Simulation summary

HfZrO4 (P21), +0.8% biaxial strain in the (100) plane | HSE06@PBE | calculated lowest direct bandgap 5.707 eV
CdZnSi2O6 (R3, #146) | GLLB-SC | calculated lowest direct bandgap 5.364 eV
PbSrHfSnO6 (Pmmm) | HSE06@PBE | calculated lowest direct bandgap 4.594 eV
InAlPAs (Pmm2, #25), shear strain of +5.4% between the [100] and [010] directions | r²SCAN0 | calculated lowest direct bandgap 2.441 eV